DFT results

We ran DFT-PBEsol on the (311) surface of NaV2Te4 in C2/m and found that its surface energy is 0.4 J/m².
We ran r²SCAN+rVV10 on the (211) Sc₂Zr₂O surface in #227 and found that its surface energy is 1.2 J/m².
We ran DFT-r2SCAN on the (202̄3) Sc₂SiBSe surface in #187 and found that its surface energy is 1.2 J/m².
When the (101) Hg₂WO₅ surface in #1 is calculated with DFT-r2SCAN, the surface energy is 0.2 J/m².
We ran r²SCAN+rVV10 on the (010) AlBS₃ surface in #9 and found that its surface energy is 0.4 J/m².
We ran r²SCAN+rVV10 on the (102) Fe₂Se₃S surface in #4 (nonmagnetic calculation) and found that its surface energy is 1.3 J/m².
We ran DFT-r2SCAN on the (110) ZnGa₂SnN₄ surface in #121 and found that its surface energy is 1.8 J/m².
When the (101̄0) TmGeO surface in #186 is calculated with DFT-r2SCAN, the surface energy is 1.0 J/m².
When the (001) surface of PbCrO4 in I41/a (no spin) is calculated with DFT-r2SCAN, the surface energy is 0.3 J/m².
We ran DFT-r2SCAN on the (103) surface of alpha-ThSi2-type LaSi2 in I41/amd and found that its surface energy is 0.8 J/m².
We ran DFT-r2SCAN on the (111) surface of Mg5ZnGa2 in I4/mcm and found that its surface energy is 0.7 J/m².
We ran DFT-r2SCAN on the (0001) Ba₄Zn₃Ga₅ surface in #187 and found that its surface energy is 0.8 J/m².
We ran r²SCAN+rVV10 on the (110) WOF₄ surface in #79 and found that its surface energy is 0.1 J/m².
When the (212) surface of ScGa2Ge in P4/mmm is calculated with DFT-r2SCAN, the surface energy is 0.8 J/m².
We ran DFT-r2SCAN on the (100) GaTiTaO₆ surface in #102 and found that its surface energy is 1.1 J/m².
When the (0001) In₂PbSnBi₂ surface in #187 is calculated with DFT-r2SCAN, the surface energy is 0.3 J/m².
We ran DFT-r2SCAN on the (100) surface of LiBiS2 in Fd-3m and found that its surface energy is 0.3 J/m².
We ran DFT-r2SCAN on the (112̄0) GaAl₄N₅ surface in #160 and found that its surface energy is 2.4 J/m².
When the (100) surface of Zr8Ta3SbO26 in P1 is calculated with DFT-r2SCAN, the surface energy is 1.2 J/m².
We ran r²SCAN+rVV10 on the (001) Ba₄ZnGaN₄ surface in #141 (remark: perhaps lowered by a distortion) and found that its surface energy is 0.7 J/m².
We ran r²SCAN+U on the (110) Na₅Mn₂GaF₁₂ surface in #2 and found that its surface energy is 0.5 J/m².
When the (10-13) surface of LiCuSb in P63mc is calculated with DFT-r2SCAN (remark: perhaps lowered by a distortion), the surface energy is 0.6 J/m².
We ran r²SCAN+rVV10 on the (112̄0) BaSn₃S₄ surface in #146 and found that its surface energy is 0.4 J/m².
We ran DFT-r2SCAN on the (101̄0) GeSi₇C₈ surface in #186 (remark: may be polar) and found that its surface energy is 3.1 J/m².